First-principles data

Crystal  System  Method  Remark  Barrier height for the reverse reaction [eV]
mono-F-terminated diamond(111) (one F per top C)  etch step (*C)3CF + F(g) → (*C)2CF2 + *C• (F• breaking the C-C back bond), in-plane supercell area: 0.88 nm2  rev-vdW-DF2//r2SCAN+rVV10  r2SCAN+rVV10 missed its lab check on barriers; its electronic state is in doubt; semilocal DFT tends to lower or remove radicals' barriers  0.61